Computed values

According to r2SCAN meta-GGA, Sc4Cu3Al (P4/mmm) has a distance between the nearest scandium and copper atoms of 2.80 Å and a distance between the nearest scandium and aluminum atoms of 2.88 Å.
At the r2SCAN meta-GGA level, FePt2O6 (P-31m) shows a distance between the nearest platinum and oxygen atoms of 1.99 Å and a distance between the nearest iron and oxygen atoms of 2.04 Å.
At the r2SCAN meta-GGA level, HfPdZn (P-62m) shows a distance between the nearest palladium and zinc atoms of 2.58 Å and a distance between the nearest hafnium and palladium atoms of 2.78 Å.
At the r2SCAN meta-GGA level, NaSc2S3 (P6_3/mmc) shows a distance between the nearest scandium and sulfur atoms of 2.57 Å and a distance between the nearest sodium and sulfur atoms of 2.87 Å.
At the r2SCAN meta-GGA level, Y2Sc3Pt4 (P2_1/c) shows a distance between the nearest scandium and platinum atoms of 2.70 Å and a distance between the nearest yttrium and platinum atoms of 2.90 Å.
According to r2SCAN meta-GGA, ScPd (Cmcm) has a distance between the nearest scandium and palladium atoms of 2.69 Å.
At the r2SCAN meta-GGA level, Sr2MgPd4Ga3 (P-4m2) shows a distance between the nearest palladium and gallium atoms of 2.53 Å, a distance between the nearest magnesium and palladium atoms of 2.64 Å and a distance between the nearest strontium and palladium atoms of 3.33 Å.
At the r2SCAN meta-GGA level, MgTaNbO6 (P2_12_12) shows a distance between the nearest niobium and oxygen atoms of 1.80 Å, a distance between the nearest tantalum and oxygen atoms of 1.82 Å and a distance between the nearest magnesium and oxygen atoms of 2.06 Å.
At the r2SCAN+rVV10 level, Tl3UGe2Se6 (C2/m) shows a distance between the nearest uranium and selenium atoms of 2.75 Å, a distance between the nearest germanium and selenium atoms of 2.81 Å and a distance between the nearest thallium and selenium atoms of 3.25 Å.
According to r2SCAN meta-GGA, SrNi3Sn2 (P63/mmc) has a distance between the nearest nickel and tin atoms of 2.49 Å, a Ni–Ni nearest-neighbor distance of 2.66 Å and a distance between the nearest strontium and tin atoms of 3.34 Å.
At the r2SCAN meta-GGA level, Cu4PbP10 (R3m) shows a P–P nearest-neighbor distance of 2.19 Å, a distance between the nearest copper and phosphorus atoms of 2.21 Å and a distance between the nearest lead and phosphorus atoms of 2.85 Å.
At the r2SCAN meta-GGA level, LiCePa2Se4 (P2/m) shows a distance between the nearest lithium and selenium atoms of 2.83 Å, a distance between the nearest protactinium and selenium atoms of 2.91 Å and a distance between the nearest cerium and selenium atoms of 2.93 Å.
According to r2SCAN meta-GGA, Zr3Pt3As4 (I-43d) has a distance between the nearest platinum and arsenic atoms of 2.56 Å and a distance between the nearest zirconium and platinum atoms of 2.77 Å.
According to r2SCAN meta-GGA, YMgZn10 (Pmmm) has a Zn–Zn nearest-neighbor distance of 2.50 Å, a distance between the nearest magnesium and zinc atoms of 2.85 Å and a distance between the nearest yttrium and zinc atoms of 3.07 Å.
At the r2SCAN+rVV10 level, Cs2Hg2Te2S (C2/m) shows a distance between the nearest mercury and sulfur atoms of 2.51 Å, a distance between the nearest mercury and tellurium atoms of 2.83 Å and a distance between the nearest cesium and sulfur atoms of 3.38 Å.
At the r2SCAN+U level, Ca4Mn4O11 (P2_1) shows a distance between the nearest manganese and oxygen atoms of 1.85 Å and a distance between the nearest calcium and oxygen atoms of 2.30 Å.